With DFT-PBEsol, we obtain for C1 Ge1 Si2(11$\bar{2}$0) (R3m, rhombohedral) (8.4-Å-thick slab) a surface energy of 0.63 J/m2.
With PET-OMAD-S (machine-learned potential), we obtain for the (110) surface of Zr2PtCu (P4/mmm) (7.0 Å film) a surface energy of 1.58 J/m2.
Calculations on rocksalt ScP(0 0 1) (10.6-Å-thick slab) with MACE-MPA-0 (machine-learned potential) yield a surface energy of 0.86 J/m2.
Calculations on MnP-type NiSi(1 1 0) (4.2-Å-thick slab) with vdW-DF2 (remark: doubtful: it includes the strain energy of another functional's geometry) yield a surface energy of 1.36 J/m2.
Calculations on a (1 1 0) slab of vanadium tungsten silicide VWSi$_4$ (C2/m, monoclinic) (8.9-Å-thick slab) with SevenNet-l3i5 (machine-learned potential) yield a surface energy of 1.85 J/m2.
With DFT-PBEsol, we obtain for the (0001) surface of Mn3Ir (P63/mmc) (4.0 Å film) (remark: doubtful) a surface energy of 2.94 J/m2.
Calculations on a (0 1 0) slab of cadmium mercury zinc telluride CdHgZnTe$_3$ (Imm2, orthorhombic) (4.5-Å-thick slab) with DFT (r2SCAN) yield a surface energy of 0.20 J/m2.
Calculations on a (1 1 0) slab of vanadium titanium tantalum carbide VTiTaC$_3$ (I4mm, tetragonal) (8.6-Å-thick slab) with DFT-PBE (remark: doubtful: it includes the strain energy of another functional's geometry) yield a surface energy of 1.38 J/m2.
With PBE+D3, we obtain for the (11-20) surface of In2Ga2P3As (R3m) (4.1 Å film) (remark: doubtful: it includes the strain energy of another functional's geometry) a surface energy of 0.58 J/m2.
Calculations on intermetallic ThCd$_2$(11$\bar{2}$0) (P6/mmm, hexagonal) (15.1-Å-thick slab) with DFT-PBEsol yield a surface energy of 1.13 J/m2.
With rSCAN, we obtain for Cd3 Se2 Te2 Zn1(0 1 0) (Cm, monoclinic) (6.6-Å-thick slab) (remark: doubtful: it includes the strain energy of another functional's geometry) a surface energy of 0.30 J/m2.
Calculations on alpha-NaFeO$_2$(11$\bar{2}$0) (7.6-Å-thick slab) with DFT-PBE (remark: not the ground state) yield a surface energy of 0.59 J/m2.
Calculations on wurtzite BeTe(11$\bar{2}$0) (P6$_3$mc, hexagonal) (4.0-Å-thick slab) with DFT-PBE yield a surface energy of 0.30 J/m2.
With DFT (r2SCAN), we obtain for a (11$\bar{2}$0) slab of indium gallium aluminum antimonide InGa$_2$Al$_2$Sb$_5$ (R3m, rhombohedral) (4.5-Å-thick slab) (remark: doubtful: it includes the strain energy of another functional's geometry) a surface energy of 0.45 J/m2.
Calculations on D019 Mg$_3$Sn(0001) (7.7-Å-thick slab) with MACE-MPA-0 (machine-learned potential) yield a surface energy of 0.47 J/m2.
Calculations on intermetallic AuCuSn$_2$(0 1 0) (Imm2, orthorhombic) (10.7-Å-thick slab) with DFT-PBE yield a surface energy of 0.90 J/m2.